{"compound": "N-doped Σ9 (221)[11̄0] symmetric tilt grain boundary in bcc Mo", "system": "GB solute coverage = 1.12 atoms nm⁻²", "method": "RPBE", "remark": "the same calculation in r2SCAN missed its lab check", "impurity segregation energy at its preferred segregation site, relative to its preferred site in bulk molybdenum (negative if bound) [eV]": -2.21}